DFT results

ωB97X-D3(BJ) predicts that gaseous MnCp(CO)2(NCMe) (name: (acetonitrile)dicarbonyl(cyclopentadienyl)manganese) has a largest C-Mn-N angle of 94 degrees and a Cp-Mn-N angle of 122 degrees.